* gadolinium cobalt germanide (GdCo2Ge2) (No. 139): r2SCAN DOS within ~0.2 eV of EF 0.595 states/eV per atom, spin polarisation near the Fermi level 23.13 %, largest local magnetic moment (spin contribution) 6.826 Bohr magnetons
* manganese cobalt fluoride (MnCoF4) (No. 65): PBEsol DOS within ~0.2 eV of EF 0.488 states/eV per atom, spin polarisation near the Fermi level 100 %, largest local magnetic moment (spin contribution) 4.479 Bohr magnetons
* Zr2Al (I4/mcm), -0.5% biaxial strain in the (001) plane: r2SCAN DOS within ~0.2 eV of EF 0.973 states/eV per atom, E_strain 0.333 meV/atom, half-trace of the in-plane stress tensor (compression negative) -0.750 GPa
* rhenium hexachloride (ReCl6) (No. 148), at 6 gigapascals: r2SCAN DOS within ~0.2 eV of EF 0.392 states/eV per atom, spin polarisation near the Fermi level 98.67 %, largest local magnetic moment (spin contribution) 0.941 Bohr magnetons